{"compound": "LaLuAl4", "space_group": "F-43m", "method": "r2SCAN+rVV10", "mean linear thermal expansion coefficient at 300 K within the full quasi-harmonic approximation (r2SCAN) [×10⁻⁶ K⁻¹]": 12.1, "dispersion-corrected r²SCAN fraction of the positive part of CTE(300 K) compensated by modes with γ_i < 0 [%]": 0.00}
{"compound": "YIr2O6", "space_group": "P-31m", "method": "Boltzmann equation in r2SCAN", "relative coherence contribution to the lattice thermal conductivity at 300 K (BTE, r2SCAN) [%]": 2.18, "⟨Γ/ω⟩ (phonon BTE, r2SCAN, 300 K) [%]": 1.04}
{"compound": "La7PBr12", "space_group": "R-3", "method": "r2SCAN+rVV10", "net magnetic moment μ [μB/atom]": 0.0}
{"compound": "CaTa2B6", "space_group": "Immm", "method": "r²SCAN", "shear modulus μ [GPa]": 156, "Young's modulus E [GPa]": 375}
{"compound": "HoCrO4Br", "space_group": "P-1", "method": "r2SCAN+U", "shear modulus μ [GPa]": 27, "Young's modulus E [GPa]": 71}
{"compound": "Mn4RuAl5", "space_group": "Pmmm", "system": "(111) facet", "method": "r²SCAN", "surface energy [J/m^2]": 1.8}
{"compound": "Ti5As3", "space_group": "Pnma", "method": "G₀W₀@r2SCAN", "inelastic lifetime τ of 2 eV electrons in the G0W0 approximation [fs]": 3.6, "mean free path for inelastic scattering of 2 eV electrons at the G0W0 level [nm]": 0.3, "mean free path for inelastic scattering of 5 eV electrons at the G0W0 level [nm]": 0.3, "G0W0 quasiparticle lifetime of holes 2 eV below the Fermi level [fs]": 3.7, "hole IMFP at 2 eV (G0W0) [nm]": 0.5}
{"compound": "MgZnTeS", "space_group": "R3m", "method": "r2SCAN+rVV10", "shear modulus μ [GPa]": 22, "Young's modulus E [GPa]": 57}